| Formula | Symmetry | Theory | VB effective density of states at room temperature [per cm³] | Energy separation to the next valence band of the same spin [eV] | Separation of the valence-band edges of the two spin channels [eV] |
|---|---|---|---|---|---|
| orthorhombic Rb3(O2)F2 | Immm | DFT-r2SCAN | 1.1e+21 | 2.74 | 0.46 |